First-principles data

Within r2SCAN+rVV10, the lithium neptunium tin chloride LiNpSn2Cl8 [P-1] is found to have a me* (DOS) of 13 m₀, an effective density of states in the conduction band at 300 K of 1.1e+21 per cm³, a CB1–CB2 separation within the CBM spin channel of 0.10 eV, a ΔE from CBM to opposite-spin CBM of 0.49 eV, an effective hole mass of 16 m₀ and a valence band DOS mass of 6.9 m₀.
BaIrAl2 [R3m] was studied in r2SCAN, where its CIELAB lightness L* equals 78, its CIE 1976 a* coordinate equals 5, its CIE 1976 b* coordinate equals 7 and its CIELAB chroma C* equals 8.
Within r2SCAN, the scandium ruthenium rhodium silicide ScRuRhSi2 [I-4m2] is found to have a reflectance (λ = 450 nm) of 42 %, a reflectance (λ = 550 nm) of 50 %, a reflectance (λ = 633 nm) of 53 % and a reflectance (λ = 650 nm) of 51 %.
MgCo3In2 intermetallic [P4/mmm] was studied in r2SCAN, where its Fermi-level density of states equals 0.39 per eV per atom.
Within r2SCAN+U, the sodium strontium uranium oxide Na3Sr2UO6 [C2/m] is found to have a me* (DOS) of 4.5 m₀, an effective density of states in the conduction band at 300 K of 2.4e+20 per cm³, a CB1–CB2 separation within the CBM spin channel of 0.10 eV, a ΔE from CBM to opposite-spin CBM of 0.23 eV, a valence band DOS mass of 23 m₀ and an effective valence band density of states (300 K) of 2.7e+21 per cm³.
SrCaZnIn [F-43m] was studied in r2SCAN, where its bare plasma frequency ωpl equals 5.02 eV, its root-mean-square Fermi velocity equals 7.28 ×10⁵ m/s and its ρ0 × λ equals 14.8 ×10⁻¹⁶ Ω m².
Within r2SCAN, Zr4V3WFe4 intermetallic [Amm2] is found to have a shortest V–Fe bond length of 2.51 Å, a shortest V–W bond length of 2.54 Å and a shortest Zr–Fe bond length of 2.96 Å.
Ca2V2O7 [P-1] was studied in r2SCAN, where its effective mass of conduction electrons along a direction inclined 16° to the reciprocal lattice vector a* equals 49 m₀.
Within r2SCAN, the calcium actinium ruthenium oxide Ca2AcRuO6 [Pc] is found to have a me* (DOS) of 11 m₀, an effective density of states in the conduction band at 300 K of 9.5e+20 per cm³, a CB1–CB2 separation within the CBM spin channel of 0.00 eV, an effective hole mass of 17 m₀, a valence band DOS mass of 15 m₀ and an effective valence band density of states (300 K) of 1.5e+21 per cm³.
Within r2SCAN, BaCu2Sn intermetallic [P63/mmc] is found to have a volume per atom of 24.8 A^3/atom.
the zirconium titanium palladium arsenide ZrTi2Pd4As4 [Pm] was studied in r2SCAN, where its Fermi-level density of states equals 0.16 per eV per atom.
Within r2SCAN, MgTaIr2 intermetallic [Pmmm] is found to have a (ρλ)_max (worst transport axis) of 59.0 ×10⁻¹⁶ Ω m².
the gadolinium rhodium boride GdRh3B2 [P6/mmm] was studied in r2SCAN, where its ħω_p (intraband, unscreened) equals 4.80 eV, its lowest principal unscreened plasma frequency equals 3.06 eV, its lowest-energy plasmon equals 13.01 eV, its localised surface plasmon Q factor (−ε1/ε2) for 633 nm light equals 0.15, its fraction of incident sunlight absorbed by an opaque specimen equals 43 % and its luminous transmittance of a 10 nm thick film equals 31 %.
Within r2SCAN+U, the cobalt tantalum oxide Co2Ta2O7 [C2/m] is found to have a linear pressure coefficient of Eg of -32.1 meV/GPa, a calculated dE_g/d ln V of 2.89 eV, a calculated rate of change of the minimum vertical gap with the natural logarithm of volume of 2.89 eV, a normalized volume derivative of the magnetic moment, (V/M)(dM/dV) of 0.03 and a bulk modulus of elasticity of 90.1 GPa.
Li3LaU2Se6 [C2/m] was studied in r2SCAN, where its fully spin-polarised energy range at the top of the valence band equals 2.06 eV and its onset of opposite-spin states above the bottom of the conduction band equals 0.38 eV.
Ba2PtIn7 [P-4m2] was studied in r2SCAN, where its nearest-neighbour spacing d(In–In) equals 2.81 Å, its shortest Pt–In bond length equals 2.81 Å and its shortest Ba–Pt bond length equals 3.73 Å.
VFeZn2 intermetallic [I4/mmm] was studied in r2SCAN, where its interband ε2 averaged over 800–2500 nm equals 36.
the nickel iridium oxide NiIr2O6 [P42/mnm] was studied in r2SCAN+U, where its normalized volume derivative of the magnetic moment, (V/M)(dM/dV) equals 2.11 and its bulk modulus of elasticity equals 235 GPa.
CrMn5Co2 [I4/mmm] was studied in r2SCAN, where its mean Cr Bader volume equals 12.4 Å3, its mean Mn Bader volume equals 12.4 Å3 and its mean Co Bader volume equals 13.9 Å3.
the nickel hafnium tin sulfide NiHfSnS3 [Cmcm] was studied in HSE06, where its calculated band gap equals 0.50 eV.
Within r2SCAN, the zirconium indium nitride Zr2InN [R-3m] is found to have a Fermi-level density of states of 0.42 per eV per atom.
Within r2SCAN, Y6Rh2Ge [Immm] is found to have a germanium 4p occupation number per atom of 3.2 and a mean energy of the filled germanium 4p states measured from the Fermi level of -2.42 eV.
Within r2SCAN, HfPd2Al5 [I4/mmm] is found to have an absorption cross section per unit volume of a small sphere in water from 400 to 700 nm of 12 μm²/μm³ and an absorption cross section per unit volume of a small sphere in water from 700 to 1350 nm of 3.9 μm²/μm³.
Within r2SCAN + spin-orbit coupling, robinsonite (Pb4S13Sb6) is found to have a spin splitting ΔEVB of 0.00 meV, a valence-band spin-splitting constant of 0.00 eV Å, a conduction-band spin splitting Δc of 0.00 meV and a SOC-induced spin-splitting parameter α (conduction band) of 0.00 eV Å.